| Compound | Space group | Theory | Mean distance from Ge to its 12 nearest neighbours [Å] | Mean distance from Si to its 12 nearest neighbours [Å] |
|---|---|---|---|---|
| Fe6Co3Si2Ge | C2/m, #12 | r2SCAN | 2.554 | 2.537 |